Calculated properties

Ni3In (P63/mmc) / PET-OMat-S (machine-learned potential) / volume: 13.0 Å³ per atom